DFT results

Sr2Cd2SiGe (#99), fixed Sr2Mg2SiGe cell by PBEsol → computed Eg 0.0 eV
Mg2Hg2SSe3 (P3m1) by PET-OMAD-S (machine-learned potential) (remark: without LO-TO splitting) → top zone-centre optical mode 335 cm^-1